La8Te4SeS3 (R-3m, No. 166)
functional: r2SCAN+rVV10
width of hyperbolic range: 0.16 eV
mean interband ε2 from 800 to 2500 nm: 29